Simulation summary

Experiment gives NaCl (Fm-3m) an electronic permittivity of 2.25 (NaCl structure, square of refractive index) and a refractive index of 1.522 (at 4000 nm, 293 K). halite (sodium chloride) was studied in DFT (PBEsol), where its ⟨ε_∞⟩ equals 2.565, its mean long-wavelength refractive index equals 1.601 and its birefringence Δn (n_e − n_o) equals 0.000. Within vdW-DF-cx, O substituting for N (next to 4 Ta and 2 W) in Ta3VW2N6 (Pmm2) (8.33% O) is found to have an average DOS within approximately ±0.4 eV of the Fermi level of 0.408 states/eV per atom. Within HSE06@PBE, the (010) surface of orthorhombic Si2As2O (Cmc2_1) (d_slab = 12.6 Å) is found to have a computed E_gap of 1.14 eV. Within DFT (PBE), a slab cut parallel to the (010) plane of CoFe (~12 Å slab cut parallel to {110} of the cubic parent structure, with Mo occupying the outermost Fe sites) is found to have a computed E_gap of 0.00 eV. As measured, GaN (P63mc) has a band gap of 3.45 eV (298 K, direct). Within DFT (PBE), wurtzite gallium nitride is found to have a computed max. energy gap near E_F of 2.055 eV and a computed energy separation between the highest filled and lowest empty states of 2.055 eV. Within DFT (PBEsol), the (001) surface of tetragonal Zr2N (P4_2/mnm) (d_slab = 6.6 Å) is found to have a work function Φ of 3.12 eV. Within r²SCAN+D3(BJ), hexagonal ordered In0.5Al0.5Te (P-6m2) is found to have an electron effective mass m* of 0.37 m_0. Within HSE06@PBE, Y4HfZr3O14 (R-3m) is found to have a computed E_gap of 4.67 eV.